Simulation summary

monoclinic GeSi₂O₆ (C2) was studied in SevenNet-0 (machine-learned potential), where its average volume per atom equals 14 Å^3/atom.